First-principles data

## gaseous Co(EtCp)2, name: bis(ethylcyclopentadienyl)cobalt
r2SCAN-D4//ωB97X-D3(BJ) results
electronic energy of the quartet relative to the doublet: 0.66 eV

## B diffusion along the Σ11 symmetric tilt grain boundary of fcc Rh with boundary plane (113) and tilt axis [1$\bar{1}$0]
GGA-PBEsol results
remark: the same calculation in r2SCAN missed its lab check
energy of substitutional B relative to the lowest-energy B configuration there: 1.81 eV
E(B_i) − E(most stable B state there): 0.00 eV

## non-polar orthorhombic (Pbcn) HfO2 with Sc on 6.25% of the cation sites, compensating vacancies on 1.56% of the O sites and uncompensated vacancies on 3.12% of the O sites, stress-free, one quasi-random Hf30Sc2O61 cell
r2SCAN+rVV10 results
average Bader charge of Sc: 2.12 e
average Bader charge of Hf: 2.65 e
average Bader charge of O: -1.37 e

## the gas-phase protolysis Al(CH3)2Cl + (CH3)2NNH2 → Al(CH3N(CH3)NH)(CH3)2 + HCl
r2SCAN-D4//ωB97X-D3(BJ) results
ΔH$_{rxn}$ at 298 K: 65.3 kJ/mol

## polar orthorhombic (Pca21) ZrO2 with Y on 6.25% of the cation sites and Nb on 6.25% of the cation sites, (001) film at 0% biaxial strain, one quasi-random Zr28Y2Nb2O64 cell, uniform polarization reversal with oxygen crossing the cation planes, through Pbcm
r2SCAN+rVV10 results
remark: not checked against measurements
polarisation switching barrier: 125.6 meV per formula unit
energy difference between the reversed and initial states at fixed dopant positions: 0.5 meV per formula unit
P$_{s}$ along c (ΔP/2): 66.8 μC cm⁻²

## amorphous Si$_{3}$N$_{4}$ surface with 4.3 F/nm² and 4.3 NH/nm², etch step (*N)SiF3 + HCl(g) → *NH + SiClF3(g) (HCl breaking the last Si-N back bond; once the site has reacted with 2 HF), at the Si that starts bonded to F at 1.57, F at 1.57, F at 1.58 and N at 1.68 Å, whose 1.68 Å bond breaks, 1.16 nm² cell
r2SCAN+rVV10 results
remark: not checked against measurements; its edge-sharing tetrahedra may be unusually reactive; one patch of a glass that a learned potential made; one site of one small amorphous model; the reference surface relaxed to a lower form; the surface is metastable, as it has a lower form
ΣE(isolated products) − ΣE(isolated reactants): 0.14 eV
reaction energy before product desorption (relative to isolated reactants): -0.22 eV
desorption energy of the gas-phase product: 0.36 eV

## H$_{2}$S/monoclinic HfO$_{2}$($\bar{1}$11) adsorption system, bare surface, coverage 0.76 per nm², reacted: split into SH (on Hf) and H (on O), 1 S-H bond opened
HSE06-D3//r2SCAN+rVV10 results
remark: not checked against measurements; other products may be lower
energy of reactive adsorption from the gas phase, negative for exothermic adsorption: -1.70 eV

## GeAsSe (Pnna), C in an interstitial position (C$_\text{i}$)
r2SCAN+rVV10 results
distance between C and its nearest neighbor As in the +1 charge state: 1.99 Å
distance between C and its nearest neighbor Ge in the 0 charge state: 2.00 Å
distance between C and its nearest neighbor Ge in the -1 charge state: 2.01 Å
distance between C and its nearest neighbor Ge in the -2 charge state: 2.00 Å

## amorphous In-Ga-Zn oxide (In:Ga:Zn = 5:1:3), O atom (bonded to 4 In; 3.26 Å from the defect) at an O vacancy holding one H (charge +1; as H on metal; the missing O was bonded to 2 In, 1 Ga and 1 Zn; nearest metals Ga at 2.0 Å, In at 2.3 Å, In at 2.5 Å, Zn at 2.5 Å and In at 3.4 Å)
r²SCAN results
remark: such values missed their lab check; a learned potential made the glass; the sign means little, as η is near 1
¹⁷O NMR quadrupolar coupling parameter C_Q: -1.74 MHz
η (EFG): 0.95

## Si, Ta in an interstitial position (Ta$_\text{i}$), charge +2, spin 3/2, about Td symmetry, nucleus: Si with 4 Si at 2.34 to 2.44 Å and 1 Ta at 2.49 Å, 2.49 Å from the atom with the most spin, mean of 4 alike
HSE results
remark: sensitive to the k-mesh; the isotropic part lacks core polarization
eigenvalue of A(²⁹Si) closest to zero: 10.5 MHz
middle principal silicon-29 HFC value by magnitude: 10.5 MHz
²⁹Si A-tensor eigenvalue of greatest magnitude: 10.5 MHz

## a Si dangling bond (backed by one Ge, one O and one Si) near the interface of HfO2/SiO2 on Si0.75Ge0.25(001) strained to Si, 0.6 Å into the Si0.75Ge0.25 from interface 1, the upper (001) face of Si0.75Ge0.25 against SiO2, total charge 0, reaction: Si-H + H2O → Si-OH + H2
RPBE results
remark: one path at one site in one model; the products have a lower arrangement; not checked against measurements
activation energy for the reverse reaction, E$_{a}$,r: 1.37 eV
reaction energy: 1.87 eV

## CH$_{3}$NCH* dissociation to CH$_{3}$N* + CH* on RuAl(100)-Al
RPBE//rev-vdW-DF2 results
remark: not checked against measurements
Δ$_{r}$E for separately adsorbed species: 0.90 eV

## GeO$_{2}$ with an amorphous structure, reaction Ge-O + H2O → Ge-OH + H-O of one molecule with one Ge-O bond, at one 1.75 Å bond picked for a low transition state, with the attacked Ge bonded to 4 O, and the leaving O to 2 Ge at an angle of 126° to the bond, in the product
r2SCAN+rVV10 results
remark: a learned potential made the glass
net Bader charge of the germanium atom under attack: 2.53 e
Bader effective charge of the departing O atom: -1.22 e
Bader charge q of the O from the incoming molecule: -1.25 e
net Bader charge on the transferring H: 0.63 e

## amorphous sp²-bonded BN, reaction B-N + HF → B-F + H-N of one molecule with one B-N bond, at one 1.46 Å bond picked for a low transition state, with the attacked B bonded to 3 N, and the leaving N to 3 B at angles of 95° and 139° to the bond
PBE0-D3(BJ) on r2SCAN+rVV10 geometries results
remark: not checked against measurements; the glass is a bond-switching model
reactant complex energy with respect to the isolated molecule and the empty glass: -0.50 eV

## scission of surface-bound Al(CH$_{2}$CHCH$_{2}$)(C$_{2}$H$_{5}$) into surface-bound Al(CH$_{2}$CHCH$_{2}$) and C$_{2}$H$_{5}$ on the Al/Rh termination of RhAl(110)
r2SCAN+rVV10//rev-vdW-DF2 results
remark: the same calculation in rev-vdW-DF2 missed its lab check; a bond is so stretched that an adsorbate may be little more than its pieces; the path may not begin at the reactant's pose
barrier height from the adsorbed reactant to the transition state: 1.04 eV

## rutile-type TiO$_{2}$ with 1 Ba on the Ti sublattice and 2 F on the O sublattice per 16-formula-unit cell, lowest arrangement found, stress-free, space group P1
r2SCAN+rVV10 results
remark: not checked against measurements; the rutile cell is partly reconstructed; the rutile cell can't hold a distortion that may lower it
fractional contribution of oxygen to the valence band edge: 0.97
fraction of Ti character at the bottom of the conduction band: 0.96

## InSb, B replacing Sb (B$_\text{Sb}$)
r2SCAN+rVV10 with HSE06 band edges results
remark: a further charge may be stable; this method missed its lab check
upper limit of the stable charge-state range: 0.00 e
q$_{min}$ (lowest stable charge state): -2 e

## Al$_{2}$O$_{3}$/GaN(0001), O atom (bonded to 3 Al at 1.74 to 1.87 Å; 3.6 Å from the defect's centre; 2.9 Å into the amorphous Al2O3 from the interface at the Ga face (0001) of GaN) at an O vacancy (charge +2; 2.7 Å into the amorphous Al2O3 from the interface at the Ga face (0001) of GaN) in a stack
HSE results
remark: one small model of the interface; the glass has partly ordered; includes a wider rearrangement of the stack; atoms move off their sites
ground-state IAO charge of O: -0.90 e

## InGaZnO$_{4}$ (amorphous, low density, 5.53 g/cm³), O atom (bonded to 1 In and 3 Zn; 3.02 Å from the defect) at interstitial H (charge -1; as H on metal; nearest metals Ga at 1.6 Å, In at 2.5 Å, In at 2.5 Å, Zn at 2.6 Å and Ga at 2.6 Å)
HSE06 on r2SCAN geometries results
remark: such values missed their lab check; a learned potential made the glass; usually not the lowest form at this charge
¹⁷O NMR quadrupolar coupling parameter C_Q: 2.64 MHz

## the C40 NbSi2(0001) / 3.3 O atoms per nm² / C40 NbSi2(0001) junction, listed from the bottom up, close-packed rows parallel
PBEsol + Landauer transport results
remark: the same calculation in r2SCAN missed its lab check on sharp joins of pure metals; an idealized interface; a lower structure may exist
AR: 2.05 fΩ m²
mean electron reflectivity: 42.3 %
Landauer G/A: 0.2058 ×10¹⁵ S/m²

## gas-phase dissociation Hf(tBu)Cl3⁻ → Hf(tBu)Cl2⁻ + Cl
ωB97M-V//ωB97X-D3(BJ) results
remark: not checked against measurements
E$_{diss}$ at 0 K: 5.25 eV

## clean Mo(110) surface, Mo(CO)6 adsorbed on a full inhibitor layer of HCOOH (bound by HCOOH → CHO2* + ½ H2; 7.2 per nm²), 1.54 nm² cell, gas at 10 Pa
transition-state theory on r2SCAN+rVV10 results
remark: not checked against measurements; with estimated vibrations
lg θ$_{eq}$ for molecular adsorption at 250 °C, with no reactions considered: -9.6

## Si2Cl6 adsorbed on bare InP(110), coverage 0.68 per nm², intact
HSE06-D3//r2SCAN+rVV10 results
remark: the same calculation in r2SCAN+rVV10 missed its lab check; at best metastable, as a reacted form is lower in r2SCAN+rVV10
electronic adsorption energy ΔE$_{ads}$, exothermic negative: -1.56 eV

## isolated neutral Pd–Ag diatomic system, lowest electronic state found, spin-unrestricted
scalar-relativistic r2SCAN results
⟨S²⟩ at 0.8 Å: 0.76
⟨S²⟩ at 0.9 Å: 0.76
⟨S²⟩ at 1 Å: 8.76
⟨S²⟩ at 1.1 Å: 8.76
⟨S²⟩ at 1.2 Å: 1.38
⟨S²⟩ at 1.3 Å: 0.78